DFT results

Compound & Case & Functional & Remark & Shear domain wall thickness in the FK model [nm] \\
\hline
a parallel bilayer of WS2 sliding from AbA BcB to AbA CaC stacking & at -2% biaxial strain, sites lettered from the bottom, anions in capitals & LDA & the same calculation in r2SCAN+rVV10 missed its lab check & 4.29 \\
2L MoS$_{2}$ (R-type, AbA BcB → AbA CaC sliding) & out-of-plane pressure of 4 GPa, stacking labeled bottom to top, anions in uppercase & LDA & the same calculation in r2SCAN+rVV10 missed its lab check & 2.28 \\
parallel BN bilayer along the Ab Bc → Ab Ca sliding path & +4% in-plane biaxial strain, sites labeled bottom to top, uppercase for anions and lowercase for cations & LDA & the same calculation in r2SCAN+rVV10 missed its lab check & 5.96 \\
2 QL α-In$_{2}$Se$_{3}$ film (octahedral sides out, tetrahedral sides in) sheared from AcBbA BcCaB to AcBbA CaAbC stacking order & +2% in-plane biaxial strain, sites labeled bottom to top, uppercase for anions and lowercase for cations & LDA & the same calculation in r2SCAN+rVV10 missed its lab check; a layer's own planes slip at some shifts, so it may keep its form only by symmetry & 3.10 \\
2L-SnS$_{2}$ (antiparallel, AbC AcB → AbC BaC sliding) & out-of-plane pressure of 2 GPa, stacking labeled bottom to top, anions in uppercase & r2SCAN+rVV10 & this method missed its lab check & 2.69 \\
2L-HfSe$_{2}$ (antiparallel, AbC AcB → AbC BaC sliding) & -2% in-plane biaxial strain, sites labeled bottom to top, uppercase for anions and lowercase for cations & rev-vdW-DF2 & the same calculation in r2SCAN+rVV10 missed its lab check; rough, as the gap is nearly or fully closed; sensitive to the choice of valence shells & 4.51 \\